Simulation summary

r²SCAN+rVV10 gives the neutral oxygen interstitial (O_i) in Ag4Al3Ca2Zn (No. 115) (supercell size: 30 atoms, reference: pure elements) a defect formation energy of -3.89 eV.